First-principles data

Q: What does DFT (r2SCAN) give for an O atom (bonded to 1 In and 3 Zn at 1.93 to 2.16 Å) in melt-quenched amorphous InGaZnO4 (quench rate 3 K/ps) (no defects, quench #4) (remark: such values missed their lab check; a learned potential made the glass; the sign means little, as η is near 1)?
A: The ¹⁷O quadrupole coupling constant (C_Q) is -2.44 MHz and the asymmetry parameter η of the electric field gradient tensor is 0.92.